Simulation summary

Compound; Symmetry; Case; Method; Remark; Highest zone-center phonon [cm⁻¹]
B2 RuAl; Pm-3m; -1% biaxial strain in the (111) plane; GGA-PBEsol; without LO-TO splitting; 338